First-principles data

Q: What does rev-vdW-DF2 give for CH3Cl adsorbed on Ni(111)?
A: The shortest bond from adsorbate Cl to surface Ni is 2.35 Å, the C-H bond length within the adsorbate is 1.09 Å and the C-Cl bond length within the adsorbate is 1.82 Å.